Computed values

Task: estimate the HSE06 result for CoIrPt4Al8 [C2/m] (-2.4% biaxial strain in the (010) plane, other dimensions held).
Answer: DOS within ~0.4 eV of EF 0.124 states/eV per atom, E_strain 24.04 meV atom⁻¹ and mean in-plane normal stress in the tension-positive convention -11.53 GPa

Q: What does HSE06+D3(BJ) give for Pt5SSe8Te [No. 156] (remark: doubtful)?
A: The DOS within ~0.4 eV of EF is 0.219 states/eV per atom.

Q: What does OFR2 give for HfSn4Se7Te3 [No. 156]?
A: The DOS within ~0.4 eV of EF is 0.235 states/eV per atom.

Task: estimate the vdW-DF-cx result for MoGeO4 [No. 113].
Answer: DOS within ~0.4 eV of EF 0.367 states/eV per atom, spin polarisation near the Fermi level 12.68 % and largest local spin magnetic moment μ_spin 1.202 Bohr magnetons